First-principles data

crystal & system & method & remark & isotropic hyperfine constant a_iso of ¹³⁹La [MHz] & lanthanum-139 axial hyperfine parameter b (with A∥ = a + 2b) [MHz] \\
\hline
A-type La₂O₃ & Al-Ge pair (Al_La–Ge_La), charge 0, spin 1/2, about C1 symmetry, nucleus: La with 7 O at 2.38 to 2.80 Å, 5.42 Å from the atom with the most spin & PBEsol on HSE06 geometries & this charge is never the stable one; the isotropic part lacks core polarization & 23.5 & 3.33 \\